Computed values

crystal, system, functional, remark, stable charge with the Fermi level at the VBM of GaN [e], stable charge with the Fermi level at the CBM of GaN [e]
"O vacancy near the SiO2/GaN interface, polar faces of GaN", "interface 2, GaN (000-1) (N face)/amorphous SiO2, d = 4.1 Å into the SiO2, site bonded to 2 Si atoms", HSE06 hybrid DFT, one site in one model; shallow levels aren't counted, 2, 0.00